Formula & Symmetry & Case & Functional & Remark & Result \\
\hline
C & Fd-3m & N on C's site next to O on C's site, charge 0, spin 1/2, about Cs symmetry, nucleus: N with 3 C at 1.44 to 1.46 Å, part of the defect, 2.98 Å from the atom with the most spin & DD-PBE0 on HSE06 geometries & - & ¹⁴N isotropic hyperfine coupling constant 3.52 MHz; ¹⁴N dipolar HFCC A$_{dip}$ (A∥ = A$_{iso}$ + 2A_dip) 0.46 MHz; e²Qq/h (¹⁴N) -8.05 MHz; local spin population from Voronoi analysis 0.006 electrons \\
surface reaction MoOCl$_{4}$* → MoOCl$_{3}$* + Cl* on silicon-terminated tetragonal MoSi$_{2}$(112) precovered with 3.2 N(CH$_{3}$)$_{2}$/nm² & - & 1.24 nm² cell & harmonic transition-state theory on rev-vdW-DF2 & this method missed its lab check on clean surfaces' barriers; the barrier may be too high, as the path starts above the reactants' lowest state; the surface itself rearranges; may be too fast, as any rise to the separated fragments isn't counted & log₁₀ of the forward rate constant k$_{f}$ (s⁻¹) at 200 °C 8.7; log₁₀ of the forward rate constant k$_{f}$ (s⁻¹) at 300 °C 9.2; log₁₀ of the forward rate constant k$_{f}$ (s⁻¹) at 400 °C 9.5; decadic logarithm of the reactive sticking coefficient at 300 °C in the absence of blocking by the layer 0.0 \\
AlN(0001), with three F for every four top Al atoms & - & surface Al atom (bonded to F and 3 N; 1.7 Å below the adsorbate-free surface's top heavy atom) beside intact adsorbed SiH4, coverage 1.00 per nm² & HSE06 ΔSCF on r2SCAN+rVV10 geometries & its lab check passed, but had no case like this; the slab has an unscreened polarization field; the slab's own field lowers the top's lines by roughly 0.55 eV against the substrate's; a bond of the surface opens & Al 2p3/2 BE shift from the substrate signal -0.31 eV \\
an interstitial O at the 180° domain wall on (100) in polar orthorhombic (Pca21) HfO2 & - & with the tetragonal pattern reversed and the polar layers in register, charge -2, defect at (0, 0, 0.5) of the non-polar parent's cell, one defect per 51 Å² of wall, wall moving with oxygen crossing the cation plane & r2SCAN on r2SCAN+rVV10 geometries & not checked against measurements & barrier to domain-wall motion in the defect-free reference, same wall area 0.090 eV \\
rutile TiO$_{2}$ & P4$_{2}$/mnm, #136 & point defect Mg$_{\mathrm{Ti}}$, net spin 0 μB at charge 0 and 1 μB at charge -1, in a metastable form at charge -1 & DD-r2SCAN & the same atoms are lower as another defect; one charge is never the lowest (negative U); depends on the cell's size; the host also self-traps holes; such values missed their lab check & vertical emission energy for radiative hole capture at charge state -1 2.15 eV \\
ZnO (P63mc) with Mn on 2.78% of the Zn sites (1.2×10²¹ cm⁻³) & - & periodic array of neutral dopants, at the undoped r2SCAN lattice, site symmetry 3m & DFT-r2SCAN & not checked against measurements & mean bond distance between the manganese atom and its first neighbours 2.034 Å; d$_{min}$(Mn–NN) 2.031 Å; longest Mn nearest-neighbor bond length 2.041 Å; displacement of the Mn atom from its ideal lattice site 0.00 Å; magnetic moment per impurity atom 5 μ_B; average nearest-neighbor distance of the replaced atom in the undoped crystal 1.973 Å \\
amorphous Zr$_{2}$Al$_{2}$O$_{7}$ network & - & reaction Al-O + H2 → Al-H + H-O of one molecule with one Al-O bond, at one 1.73 Å bond picked as typical, with the attacked Al bonded to 4 O, and the leaving O to 2 Al and 1 Zr at angles of 117° and 130° to the bond & transition-state theory on r2SCAN+rVV10 & not checked against measurements; a learned potential made the glass; other bonds change too; may be several orders of magnitude too high; the search is unsure in glasses with a metal; rough, as the saddle's unstable mode wasn't resolved; the attacked bond doesn't fully break; no tunnelling or back reaction & reaction rate per bond at 25 °C in equilibrium with a gas reservoir at 1 bar (log10 of the value in s⁻¹) -33.7 \\
reaction Ir(C2H4)2(Cp)* → Ir(cyclo[CCHCHCHCH])(C2H4)2* + H* on Ir(211) precovered with 1.6 (Cp) per nm² & - & 1.82 nm² cell & RPBE//rev-vdW-DF2 & an adsorbate's ring lies on the surface, and has nearly left its metal; the reactant is unbound in this method, so this means little & barrier height from the adsorbed reactant to the transition state 0.51 eV \\